First-principles data

When YMnO3 (hexagonal, P63cm) is measured, the density is 5.14 g/cm³ (single crystal). r2SCAN+U gives paraelectric hexagonal YMnO3 a G of 78.1 GPa, an elastic modulus (E) of 203 GPa, a lateral contraction ratio ν of 0.30, a calculated density of 5.10 g/cm³, a bulk modulus B of 171 GPa and a universal elastic anisotropy index of 0.32.
r2SCAN+rVV10 predicts that C10H18BrNO4S [No. 4] has a G of 7.9 GPa, an elastic modulus (E) of 20.6 GPa, a lateral contraction ratio ν of 0.31, a calculated density of 1.75 g/cm³, a bulk modulus B of 17.0 GPa and a universal elastic anisotropy index of 0.85.
r²SCAN gives Fe2HfSn [No. 225] a G of 76.4 GPa, an elastic modulus (E) of 192 GPa, a lateral contraction ratio ν of 0.26, a calculated density of 10.9 g/cm³, a bulk modulus B of 131 GPa and a universal elastic anisotropy index of 0.29.
r²SCAN predicts that Ag2Sb2S5 [No. 2] has a G of 11.7 GPa, an elastic modulus (E) of 30.7 GPa, a lateral contraction ratio ν of 0.31, a calculated density of 4.64 g/cm³, a bulk modulus B of 20.6 GPa and a universal elastic anisotropy index of 4.6.
r²SCAN predicts that MgP2 [No. 33] has a G of 24.8 GPa, an elastic modulus (E) of 65.2 GPa, a lateral contraction ratio ν of 0.31, a calculated density of 2.07 g/cm³, a bulk modulus B of 58.6 GPa and a universal elastic anisotropy index of 0.32.
r²SCAN predicts that ScRhAl [No. 62] has a G of 38.7 GPa, an elastic modulus (E) of 106 GPa, a lateral contraction ratio ν of 0.36, a calculated density of 5.72 g/cm³, a bulk modulus B of 129 GPa and a universal elastic anisotropy index of 0.38.
r²SCAN gives NaZnHP2O7 [No. 2] a G of 35.7 GPa, an elastic modulus (E) of 90.6 GPa, a lateral contraction ratio ν of 0.27, a calculated density of 3.39 g/cm³, a bulk modulus B of 64.2 GPa and a universal elastic anisotropy index of 0.47.
In experiments on Sb (R-3m), the Young's modulus is 77.9 GPa (298 K) and the bulk modulus is 38.3 GPa (298 K, isothermal). In experiments on Sb (alpha (grey), rhombohedral, R-3m), the density is 6.68 g/cm³ (298 K). In experiments on Sb (rhombohedral, R-3m), the Poisson's ratio is 0.33 (polycrystal, derived from measured elastic moduli). In experiments on Sb (trigonal, R-3m), the shear modulus is 20 GPa. r2SCAN+rVV10 gives Sb [No. 51] a G of 22.0 GPa, an elastic modulus (E) of 53.7 GPa, a lateral contraction ratio ν of 0.22, a calculated density of 6.78 g/cm³, a bulk modulus B of 29.5 GPa and a universal elastic anisotropy index of 4.3.
r²SCAN predicts that FeBi2 [No. 140] has a G of 19.1 GPa, an elastic modulus (E) of 52.2 GPa, a lateral contraction ratio ν of 0.37, a calculated density of 11 g/cm³, a bulk modulus B of 66.3 GPa and a universal elastic anisotropy index of 0.21.
r2SCAN+rVV10 gives Y2ZrTe4 [No. 12] a G of 28.5 GPa, an elastic modulus (E) of 72.0 GPa, a lateral contraction ratio ν of 0.26, a calculated density of 5.95 g/cm³, a bulk modulus B of 49.3 GPa and a universal elastic anisotropy index of 1.0.
r²SCAN predicts that TaNiPd2 [I4/mmm] has a G of 97.3 GPa, an elastic modulus (E) of 256 GPa, a lateral contraction ratio ν of 0.32, a calculated density of 13.2 g/cm³, a bulk modulus B of 235 GPa and a universal elastic anisotropy index of 0.76.
r²SCAN predicts that Co3Ni [I4/mmm] has a G of 102 GPa, an elastic modulus (E) of 265 GPa, a lateral contraction ratio ν of 0.30, a calculated density of 9.14 g/cm³, a bulk modulus B of 217 GPa and a universal elastic anisotropy index of 1.8.
In the lab, Ho3CuSnS7 (P63) shows a density of 6.01 g/cm³ (hexagonal, X-ray density). r²SCAN predicts that Ho3CuSnS7 [P63] has a G of 31.5 GPa, an elastic modulus (E) of 81.6 GPa, a lateral contraction ratio ν of 0.30, a calculated density of 5.92 g/cm³, a bulk modulus B of 65.9 GPa and a universal elastic anisotropy index of 0.21.
r²SCAN gives CsCl-type CaTl [Pm-3m] a G of 20.0 GPa, an elastic modulus (E) of 50.9 GPa, a lateral contraction ratio ν of 0.27, a calculated density of 7.08 g/cm³, a bulk modulus B of 36.9 GPa and a universal elastic anisotropy index of 1.8.
r²SCAN gives TiNb2Rh [No. 99] a G of 58.4 GPa, an elastic modulus (E) of 159 GPa, a lateral contraction ratio ν of 0.36, a calculated density of 8.48 g/cm³, a bulk modulus B of 185 GPa and a universal elastic anisotropy index of 0.46.
r²SCAN predicts that HfNi5Sb [No. 123] has a G of 48.0 GPa, an elastic modulus (E) of 131 GPa, a lateral contraction ratio ν of 0.36, a calculated density of 10 g/cm³, a bulk modulus B of 161 GPa and a universal elastic anisotropy index of 0.88.
r²SCAN gives Pd2CuZn3Al3 [P-62m] a G of 50.5 GPa, an elastic modulus (E) of 134 GPa, a lateral contraction ratio ν of 0.33, a calculated density of 7.21 g/cm³, a bulk modulus B of 131 GPa and a universal elastic anisotropy index of 0.10.
r²SCAN gives RuIr5B4 [No. 12] a G of 116 GPa, an elastic modulus (E) of 310 GPa, a lateral contraction ratio ν of 0.34, a calculated density of 15.8 g/cm³, a bulk modulus B of 313 GPa and a universal elastic anisotropy index of 3.6.
r²SCAN gives Mg3HfRh4 [P4/mmm] a G of 75.0 GPa, an elastic modulus (E) of 192 GPa, a lateral contraction ratio ν of 0.28, a calculated density of 9.00 g/cm³, a bulk modulus B of 145 GPa and a universal elastic anisotropy index of 0.02.
r²SCAN predicts that Ag4Au4Sn [No. 139] has a G of 21.4 GPa, an elastic modulus (E) of 60.3 GPa, a lateral contraction ratio ν of 0.41, a calculated density of 13.7 g/cm³, a bulk modulus B of 114 GPa and a universal elastic anisotropy index of 1.3.
r²SCAN gives Sr2AlSi2 [No. 12] a G of 32.9 GPa, an elastic modulus (E) of 79.7 GPa, a lateral contraction ratio ν of 0.21, a calculated density of 3.27 g/cm³, a bulk modulus B of 44.0 GPa and a universal elastic anisotropy index of 0.49.
r2SCAN+rVV10 predicts that SiSe [C2] has a G of 10.4 GPa, an elastic modulus (E) of 27.3 GPa, a lateral contraction ratio ν of 0.32, a calculated density of 3.39 g/cm³, a bulk modulus B of 18.7 GPa and a universal elastic anisotropy index of 12.
r²SCAN gives Rb2Na4P6O18·6H2O [No. 2] a G of 13.7 GPa, an elastic modulus (E) of 35.2 GPa, a lateral contraction ratio ν of 0.28, a calculated density of 2.49 g/cm³, a bulk modulus B of 25.8 GPa and a universal elastic anisotropy index of 1.1.
r²SCAN gives ScAm6O12 [R-3] a G of 63.9 GPa, an elastic modulus (E) of 169 GPa, a lateral contraction ratio ν of 0.32, a calculated density of 10.4 g/cm³, a bulk modulus B of 159 GPa and a universal elastic anisotropy index of 0.07.
r²SCAN predicts that Hf6ZnIn [P4/mmm] has a G of 61.0 GPa, an elastic modulus (E) of 154 GPa, a lateral contraction ratio ν of 0.27, a calculated density of 12.6 g/cm³, a bulk modulus B of 110 GPa and a universal elastic anisotropy index of 0.25.
Experiment gives CuGaTe2 (chalcopyrite, I-42d) a Young's modulus of 60.4 GPa (ultrasound), a density of 5.99 g/cm³ and a bulk modulus of 44 GPa. r2SCAN+rVV10 gives CuGaTe2 [P3m1] a G of 20.9 GPa, an elastic modulus (E) of 55.6 GPa, a lateral contraction ratio ν of 0.33, a calculated density of 5.95 g/cm³, a bulk modulus B of 54.3 GPa and a universal elastic anisotropy index of 0.71.
r2SCAN+U predicts that K3Ni2O4 [P21/m] has a G of 20.5 GPa, an elastic modulus (E) of 54.0 GPa, a lateral contraction ratio ν of 0.31, a calculated density of 3.45 g/cm³, a bulk modulus B of 47.5 GPa and a universal elastic anisotropy index of 2.4.
r2SCAN+rVV10 gives Tl3La2BiS6 [C2/m] a G of 23.2 GPa, an elastic modulus (E) of 59.8 GPa, a lateral contraction ratio ν of 0.29, a calculated density of 6.36 g/cm³, a bulk modulus B of 46.9 GPa and a universal elastic anisotropy index of 1.1.
r²SCAN gives AgWSbO6 [No. 163] a G of 24.9 GPa, an elastic modulus (E) of 67.7 GPa, a lateral contraction ratio ν of 0.36, a calculated density of 6.97 g/cm³, a bulk modulus B of 57.3 GPa and a universal elastic anisotropy index of 4.2.
r²SCAN gives Bi2PdZrO6 [No. 5] a G of 38.9 GPa, an elastic modulus (E) of 104 GPa, a lateral contraction ratio ν of 0.34, a calculated density of 8.35 g/cm³, a bulk modulus B of 97.8 GPa and a universal elastic anisotropy index of 2.7.
r2SCAN+rVV10 predicts that AlSeCl7 [P1] has a G of 7.7 GPa, an elastic modulus (E) of 19.3 GPa, a lateral contraction ratio ν of 0.25, a calculated density of 2.47 g/cm³, a bulk modulus B of 12.7 GPa and a universal elastic anisotropy index of 0.11.
r2SCAN+rVV10 gives NbSeBr3 [No. 13] a G of 6.2 GPa, an elastic modulus (E) of 16.6 GPa, a lateral contraction ratio ν of 0.34, a calculated density of 4.83 g/cm³, a bulk modulus B of 16.1 GPa and a universal elastic anisotropy index of 13.